Calculated properties

We ran r²SCAN+rVV10 on RuOClF [Imm2] and found that its atomic volume is 15 Å3/atom. When TaNbAu2 [Cmm2] is calculated with r2SCAN meta-GGA, the atomic volume is 18 Å3/atom.